formula, symmetry, system, method, remark, result
Hf3Pt4Si4, C2/m, -, rev-vdW-DF2, -, density of states within about 0.4 eV of the Fermi level 0.313 states/eV per atom
Al3Ni2Ta, #123, -, DFT-LDA, -, density of states within about 0.4 eV of the Fermi level 0.404 states/eV per atom
BaIr2Sn2, Cmme, "Ga substituting for Sn (4-fold site), 1 in 12", GGA-PBEsol, -, density of states within about 0.4 eV of the Fermi level 0.566 states/eV per atom
L12 Cu3Pt, -, "Nb_Pt center, 1 out of 8", r2SCAN+rVV10, "doubtful: the average over energy may be far from the value at the Fermi level itself, and can even change the other way", density of states within about 0.4 eV of the Fermi level 0.444 states/eV per atom
VMoCr2N4, #187, -, HSE, -, density of states within about 0.4 eV of the Fermi level 0.316 states/eV per atom
V3Mo, Fm-3m, -, GGA-PBEsol, -, density of states within about 0.4 eV of the Fermi level 1.362 states/eV per atom
RhCaN, #131, "Ga_Rh center, 1 out of 8", HSE, -, density of states within about 0.4 eV of the Fermi level 0.246 states/eV per atom
Zr4CoNi3Si4, Pm, -, GGA-PBEsol, -, density of states within about 0.4 eV of the Fermi level 0.610 states/eV per atom; energy of mixing from ZrCoSi and ZrNiSi in the Pnma structure 4.142 meV/atom
Sn2AlBa3O9, #164, "neutral Al_i center, simulation box of 30 atoms", GGA-PBEsol, -, density of states within about 0.4 eV of the Fermi level 0.049 states/eV per atom
Al9MoNbTa, #8, "neutral Nb_Al center (next to 8 Al, 2 Mo and 2 Ta), simulation box of 36 atoms", r²SCAN, -, density of states within about 0.4 eV of the Fermi level 0.275 states/eV per atom; spin polarisation near the Fermi level 1.20 %; net spin moment of the cell 0.645 μB; largest spin moment on one atom 0.234 μB
FePd2Au, P4/mmm, -, MS-B86bl, -, density of states within about 0.4 eV of the Fermi level 0.625 states/eV per atom; spin polarisation near the Fermi level -54.13 %; largest spin moment on one atom 3.229 μB
Zr7C3N4, #8, "Si_C center (site 2 of 3), 1 out of 9", r²SCAN, -, density of states within about 0.4 eV of the Fermi level 0.242 states/eV per atom
Au5Pt5Ba2, #47, -, HSE, -, density of states within about 0.4 eV of the Fermi level 0.314 states/eV per atom
V3NbTa2N6, #174, -, r2SCAN+SOC, -, density of states within about 0.4 eV of the Fermi level 0.243 states/eV per atom
CuAu3, #12, "Pt_Au center (site 2 of 3), 1 out of 24", DFT-LDA, -, density of states within about 0.4 eV of the Fermi level 0.271 states/eV per atom
AlY2LaC, #10, "Zr_La center, 1 out of 6", HSE, -, density of states within about 0.4 eV of the Fermi level 0.247 states/eV per atom
YCuIn5, P4/mmm, "neutral Cu-on-In antisite (12-fold site), 28-atom cell", HSE, -, density of states within about 0.4 eV of the Fermi level 0.370 states/eV per atom
Ag3PdBa2Sb4, #115, "neutral V_Ba center, simulation box of 30 atoms", r2SCAN+SOC, -, density of states within about 0.4 eV of the Fermi level 0.442 states/eV per atom
HgP2, #164, "neutral V_Hg center, simulation box of 27 atoms", r2SCAN+D3(BJ), -, density of states within about 0.4 eV of the Fermi level 0.043 states/eV per atom
Au2IrMg3, #123, "Zn_Mg center (next to 4 Au, 4 Ir and 6 Mg), 1 out of 12", BEEF-vdW, -, density of states within about 0.4 eV of the Fermi level 0.302 states/eV per atom
MgPd7Te2, Fmmm, "I substituting for Te, 1 in 6", GGA-PBEsol, -, density of states within about 0.4 eV of the Fermi level 0.467 states/eV per atom
Al2CuIr, #67, -, vdW-DF2, -, density of states within about 0.4 eV of the Fermi level 0.106 states/eV per atom
AlGa3P2Sb2, #156, "neutral P_Al center, simulation box of 32 atoms", r2SCAN+rVV10+SOC, -, density of states within about 0.4 eV of the Fermi level 0.184 states/eV per atom
Mn3Pd12Sb, P4/mmm, "neutral Sb-on-Mn antisite (site 2 of 2), 32-atom cell", r2SCAN+rVV10, -, density of states within about 0.4 eV of the Fermi level 0.604 states/eV per atom; spin polarisation near the Fermi level -7.91 %; net spin moment of the cell 24.22 μB; largest spin moment on one atom 4.345 μB